At the r²SCAN+rVV10 with PBEsol's Born charges and ε∞ level, a MgO/ZnO superlattice (rock salt, (001) orientation) (m = 2, n = 1 alternating cation planes, zero-stress cell, space group I4/mmm, pseudocubic axes with a ≤ b, one domain, 0 K, fixed strain) (remark: not checked against measurements; r2SCAN+rVV10 misses the rise in permittivity seen in real (Be,Mg)O films) shows a mean static dielectric constant ε0 of 12.5, a static dielectric constant perpendicular to the layers of 12.3, a static εr (E ∥ a) of 12.6, a static κ along the b axis of 12.6 and a static dielectric constant along c of 12.3. According to DFT (PBEsol), the 8-formula-unit CaTiO3 perovskite supercell with 6 Pb substituted for Ca (one quasi-random cell, stress-free, space group Pmm2, pseudocubic axes a ≤ b ≤ c, single domain at 0 K and fixed strain) (remark: the same calculation in r2SCAN+rVV10 missed its lab check; functionals give different forms of the perovskite cell; the cell is polar, so this may be a frozen ferroelectric's response; r2SCAN+rVV10 overestimates undoped CaTiO3's permittivity) has a mean static dielectric constant ε0 of 39.3, a static εr (E ∥ a) of 49.1, a static κ along the b axis of 50.1 and a static dielectric constant along c of 18.7. At the DFT (PBEsol) level, Sr-doped monoclinic HfO2 (P21/c) with 3.12% of cation sites doped, charge-compensating O vacancies on 1.56% of O sites and uncompensated O vacancies on a further 1.56% (unstressed, disorder represented by a single Hf31SrO62 quasirandom cell) (remark: not checked against measurements) shows a direction-averaged clamped-strain static permittivity of 18.5, a ⟨ε∞⟩ of 5.11, a smallest principal static relative permittivity, strain-clamped of 15.2, an intermediate principal clamped static permittivity ε^S of 19.3 and a maximum principal value of the clamped static dielectric tensor (constant strain) of 20.9. According to HSE06 hybrid DFT, Ge/Ce co-substituted Pca2₁ ZrO2 (Ge on 3.12% of cation sites, Ce on 3.12% of cation sites) (unstressed, disorder represented by a single Zr30GeCeO64 quasirandom cell) has a direction-averaged clamped-strain static permittivity of 26.0, a static dielectric constant for E ∥ a (long axis), clamped cell of 21.2, an ε22^S (static) of 28.1 and a static dielectric tensor component ε33 at fixed strain, with 3 along the polar axis c of 28.6.